Crystal; Space group; System; Functional; Remark; Theoretical energy gap [eV]; expt.
B2PSb; R3m; -; LDA; -; 0.33; -
VHfO4 (1 0 0); Pmmm; slab thickness = 7.7 Å; HSE06; doubtful; 1.63; -
InSn; P-6m2; -; r²SCAN; -; 0.00; InSn (phase not stated): band gap 0 eV (a metal, no gap)
WNbS4; Cm; two-dimensional crystal, 1 layer thick; rev-vdW-DF2; -; 0.00; -